Simulation summary

When Mg on Al's site in InAl3As4 (space group P-43m) (an ordered alloy) is calculated with HSE06, the distance from the Mg atom to its nearest neighbour, As (charge 0) is 2.56 Å and the displacement of the Mg atom from the lattice site (charge 0) is 0.04 Å.